Task: estimate the DFT-PBEsol result for orthorhombic Ti$_2$Pd$_2$SiGe (Pmc2$_1$) (superlattice period 4 + 4).
Answer: volume 14.8 Å³/atom

Task: estimate the PET-OMAD-S (machine-learned potential) result for hexagonal AgAuIn$_4$ (P$\bar{6}$m2) (superlattice period 1 + 1).
Answer: elastic Debye temperature 136.6 K

Q: What does DFT-r2SCAN give for rhombohedral CsTmO$_2$ (R$\bar{3}$m)?
A: The volume is 18.0 Å³/atom.

Task: estimate the DFT-PBEsol result for orthorhombic Hf$_2$Zr$_2$RuRh$_3$ (Amm2) (superlattice period 1 + 1).
Answer: volume 17.3 Å³/atom